Simulation summary

Compound; Symmetry; System; Functional; Result
C14 Laves phase DyRe2; -; (0001) surface plane; DFT-r2SCAN; r2SCAN-calculated energy of nondissociative adsorption of CH4 -0.24 eV
CaO7S2; P2_1/c, No. 14; -; DFT-r2SCAN; "density 2.24 g/cc; energy above the convex hull of competing phases -9 meV/atom; cohesive energy E_c 4.71 eV/atom"
I12La7Te; R-3, No. 148; -; r2SCAN+rVV10; "density 5.32 g/cc; energy above the convex hull of competing phases 34 meV/atom; cohesive energy E_c 4.12 eV/atom; electronic density of states at the Fermi level N(E_F) 0.14 per eV per atom"
CaLa2S4; I-42d, No. 122; -; an optimally tuned hybrid (PBE-based); "tuned short-range exact-exchange mixing parameter 29.0 %; ⟨r²⟩ − ⟨r⟩² of the Wannier function used for tuning 2.68 Å²"
Cu3PSe4; Pmn2_1, No. 31; (110) surface plane; DFT-r2SCAN; surface energy σ 0.20 J m-2
Nd3Te2Tl; Pnma, No. 62; -; DFT-r2SCAN; "density 7.62 g/cc; energy above the convex hull of competing phases -1 meV/atom; electronic density of states at the Fermi level N(E_F) 0.31 per eV per atom"
F36Mo3O4Sb4V; P1, No. 1; -; r2SCAN+rVV10; ΔE_f -2.52 eV/atom
NbReTa2; Fm-3m, No. 225; -; DFT-r2SCAN; ΔE_f -0.28 eV/atom
FeO6Sr2Ta; C2/m, No. 12; -; r2SCAN+rVV10; "density 6.80 g/cc; energy above the convex hull of competing phases -42 meV/atom; cohesive energy E_c 6.41 eV/atom"
InMo3S3; P63/m; -; r2SCAN+rVV10; V/N 19.9 Å3/atom
Al2Ba2Mg15; C2/m, No. 12; (001) surface plane, different surface termination; r2SCAN+rVV10; surface energy σ 0.77 J m-2
FeO24P6Ti2YZn2; R3, No. 146; -; r2SCAN+U; "modulus of elasticity in shear 39 GPa; Young modulus 106 GPa"
BaInAlTe4; I222; -; DFT-r2SCAN; ΔE_f -1.02 eV/atom
Fe3MnNb2; P6_3/mmc, No. 194; -; DFT-PBEsol; compression modulus 244 GPa
CrV2W; Fm-3m, No. 225; -; DFT-r2SCAN; V/N 13.7 Å3/atom
Fe4Ga11Mn9; Cmmm, No. 65; (010) surface plane; DFT-r2SCAN; surface energy σ 1.44 J m-2